First-principles data

GGA-PBE gives the (11-20) surface of Na3Li3Bi2 (P-6m2) (7.8 Å film) a VBM depth below vacuum of 3.66 eV.